Task: estimate the AMSET without the carriers' screening of phonons (r2SCAN's bands fitted to HSE06's, with spin-orbit coupling) result for Ag₃Sn₂Ge₃P₆ (space group I-43m) (temperature: 600, bands: hse06, carriers: holes, doping: 19).
Answer: intrinsic hole–polar-phonon scattering rate at 600 K 21.0 per ps and p-type Seebeck coefficient S (10¹⁹ cm⁻³, 600 K, AMSET) 391 μV K⁻¹

Task: estimate the AMSET without the carriers' screening of phonons (r2SCAN's bands fitted to HSE06's, with spin-orbit coupling) result for Au6Sn7Si3P12 (space group R3) (temperature: 600, bands: hse06, carriers: holes, doping: 19).
Answer: intrinsic hole–polar-phonon scattering rate at 600 K 40.7 per ps and p-type Seebeck coefficient S (10¹⁹ cm⁻³, 600 K, AMSET) 460 μV K⁻¹

Task: estimate the AMSET without the carriers' screening of phonons (r2SCAN's bands fitted to HSE06's, with spin-orbit coupling) result for PbSnGeTe₃ (space group Cm) (temperature: 600, bands: hse06, carriers: holes, doping: 19).
Answer: intrinsic hole–polar-phonon scattering rate at 600 K 63.1 per ps and p-type Seebeck coefficient S (10¹⁹ cm⁻³, 600 K, AMSET) 314 μV K⁻¹

Task: estimate the AMSET without the carriers' screening of phonons (r2SCAN's bands fitted to HSE06's, with spin-orbit coupling) result for Sn5SeS4 (space group Ama2) (temperature: 600, bands: hse06, carriers: holes, doping: 19).
Answer: intrinsic hole–polar-phonon scattering rate at 600 K 118.3 per ps and p-type Seebeck coefficient S (10¹⁹ cm⁻³, 600 K, AMSET) 314 μV K⁻¹

Q: What does AMSET without the carriers' screening of phonons (r2SCAN's bands fitted to HSE06's, with spin-orbit coupling) give for ordered Sn₀.₅Ge₀.₅Te (space group R3m) (temperature: 600, bands: hse06, carriers: holes, doping: 19)?
A: The intrinsic hole–polar-phonon scattering rate at 600 K is 44.7 per ps and the p-type Seebeck coefficient S (10¹⁹ cm⁻³, 600 K, AMSET) is 295 μV K⁻¹.